{"formula": "tetragonal Nb2Fe", "sg": "No. 123", "xc": "r²SCAN", "ΔHf [eV atom⁻¹]": 0.1}
{"formula": "monoclinic Si2Sb2Te", "sg": "No. 14", "xc": "r2SCAN+rVV10", "ΔHf [eV atom⁻¹]": 0.1}
{"formula": "trigonal LaAu3C3", "sg": "No. 164", "xc": "r²SCAN", "ΔHf [eV atom⁻¹]": -0.4}
{"formula": "monoclinic BiGaO3", "sg": "No. 8", "xc": "r²SCAN", "ΔHf [eV atom⁻¹]": -1.7}
{"formula": "trigonal ZrTaV2Se6", "sg": "No. 143", "xc": "r2SCAN+rVV10", "ΔHf [eV atom⁻¹]": -1.1}
{"formula": "orthorhombic SrIn2O4 (strontium indate)", "sg": "No. 63", "xc": "r²SCAN", "ΔHf [eV atom⁻¹]": -2.2}
{"formula": "trigonal La2MoO6", "sg": "No. 165", "xc": "r²SCAN", "ΔHf [eV atom⁻¹]": -3.0}
{"formula": "orthorhombic CaRu2O5", "sg": "No. 62", "case": "non-spin-polarized", "xc": "r²SCAN", "ΔHf [eV atom⁻¹]": -1.7}
{"formula": "hexagonal Sc3Co3InGe2", "sg": "No. 189", "xc": "r²SCAN", "ΔHf [eV atom⁻¹]": -0.5}
{"formula": "tetragonal AlRuO4", "sg": "No. 109", "xc": "r2SCAN+U", "ΔHf [eV atom⁻¹]": -1.9}
{"formula": "orthorhombic Fe2AlSi4", "sg": "No. 42", "xc": "r²SCAN", "ΔHf [eV atom⁻¹]": 0.1}
{"formula": "tetragonal ZrFe5Ge", "sg": "No. 129", "xc": "r²SCAN", "ΔHf [eV atom⁻¹]": -0.2}